r²SCAN+rVV10 gives a free-standing (111) film of 6 cation layers cut from monoclinic (P21/c) Hf0.5Zr0.5O2 (Hf and Zr in alternate planes, bare, doped with 1 Ti for Hf per 49 Å² cell, dopants in the second cation layer) (remark: not checked against measurements) a solution energy relative to rutile TiO₂ and monoclinic HfO₂ of 0.156 eV per Ti and a vacuum-level step change ΔΔE_vac (doped minus undoped, dopant side minus opposite side) of 0.13 eV.
r²SCAN+rVV10 predicts that a vacuum-separated HfO₂ (111) slab containing 6 cation layers and constructed from the monoclinic structure (space group P21/c) (clean, 1 Ti-for-Hf substitution per surface cell of 49 Å², dopants in the middle layers) (remark: not checked against measurements) has a solution energy relative to rutile TiO₂ and monoclinic HfO₂ of 0.289 eV per Ti and a vacuum-level step change abs(ΔE_vac(doped) − ΔE_vac(undoped)) of 0.20 eV.